DFT-HSE06 run on purple plague (AuAl2) in Fm-3m, Si substituting for Al, 1 in 16 finished: N(E) within ~0.4 eV of EF = 0.233 states/eV per atom
DFT-r2SCAN run on TaIr in I41/amd, (101) surface, 10.6 Å film finished: average nearest-neighbour interatomic distance = 2.641 Å, film thickness measured between the outermost atomic centers = 9.283 Å, shortest interatomic distance = 2.581 Å
DD-RSH-CAM run on tetragonal Na4NpO5 (sodium neptunium oxide) in I4/m, No. 87 finished: computed energy separation between the highest filled and lowest empty states = 6.156 eV, max. atomic spin moment ms = 1.178 μ_B
SOGGA run on monoclinic Pt2TaSe3Te3 in Cm, No. 8, (010)-oriented surface, 3.8 Å thick film finished: work function φ = 5.27 eV